Crystal  Symmetry  Method  Volume [Å³ per atom]
Ti3HfCN3  P4/mmm  HSE  10.1